At the PET-OMAD-S (machine-learned potential) level, Ge₃SnSi₂N₈ in R3̄m, #166 shows a transverse speed of sound in a polycrystal of 5.379 km/s and an elastic Debye temperature of 823.6 K. According to PET-MAD-S 1.6 (machine-learned potential), PdZnAl₄ in R3̄m, #166 has a bulk modulus of 95 GPa. At the PBE+D3(BJ) level, an ultrathin sheet of InGaSeTe in P3m1, #156 (3-layer) shows a mean electron mass of 0.15 m_e. At the DFT (PBEsol) level, neutral V_Ru in ThRu₂Ge₂ in I4/mmm, #139 (pure-element reservoirs, 25-atom supercell) shows a defect formation energy of 1.40 eV. At the hybrid DFT (HSE06) level, Pb₇S₂Te₅ in C2/m, #12 shows a theoretical widest gap near the Fermi level of 0.765 eV and a theoretical gap between filled and empty levels of 0.765 eV. According to CHGNet 0.3.0 (machine-learned potential), an ultrathin sheet of Si₅C₃ has a mean in-plane Young's modulus of the sheet of 62.19 N/m. At the DFT (PBE) level, CdSnTe3 in R3m shows an energy of formation of -0.17 eV/atom. According to r2SCAN+SOC, Rb substituting for Cs in elpasolite Cs2LiYCl6 in Fm-3m (1 in 8) (remark: doubtful: it includes the strain energy of another functional's geometry) has a substitution energy of 0.22 eV.